DFT results

ThNi₂La₄Te₈ in I-4 by r2SCAN+rVV10 -> D_calc 7.13 g/cc, energy above the lowest-energy combination of other phases 85 meV/atom, cohesive energy 5.01 eV per atom